{"compound": "Sb-doped Si (Fd-3m, 7.7×10²⁰ cm⁻³, 1.56 at.% substitutional Sb)", "system": "periodic array of neutral dopants, at the undoped r2SCAN lattice, no spin-orbit coupling", "method": "HSE06 on r2SCAN geometries", "remark": "not checked against measurements", "number of free electrons per dopant": 1, "calculated band gap of the undoped host [eV]": 1.142}
{"compound": "InGaZnO4 (R3m) doped with lutetium to 7.7×10²⁰ atoms/cm³ (6.25% of the zinc sites)", "system": "crystal with Ga and Zn in separate layers, periodic array of neutral dopants, at the undoped r2SCAN lattice, no spin-orbit coupling", "method": "TASK on r2SCAN geometries", "remark": "not checked against measurements", "number of free electrons per dopant": 1}
{"compound": "β-Ga2O3:Cl (C2/m) with [Cl] = 1.6×10²¹ cm⁻³ (2.78% of the O sites)", "system": "periodic array of neutral dopants, site beside 3 Ga (1 of them tetrahedral), at the undoped r2SCAN lattice, site symmetry m, no spin-orbit coupling", "method": "TASK on r2SCAN geometries", "remark": "not checked against measurements", "number of free electrons per dopant": 1}
{"compound": "β-Ga2O3 (C2/m) with Ta on 2.5% of the Ga sites (9.5×10²⁰ cm⁻³)", "system": "periodic array of neutral dopants, site beside 6 O, at the undoped r2SCAN lattice, no spin-orbit coupling", "method": "r2SCAN meta-GGA", "remark": "not checked against measurements; one dopant per cell can't show mixed charge states", "number of free electrons per dopant": 1}